Simulation summary

Within r2SCAN meta-GGA, zinc(II) selenide (F-43m) (fully relaxed (111)[11-2] shear deformation) is found to have a shear modulus (at small strain) of 23.1 GPa.
Within r2SCAN meta-GGA, Ag (Fm-3m) (in shear on (111) along [-1-12], other stresses relaxed) is found to have a shear modulus (at small strain) of 18.3 GPa.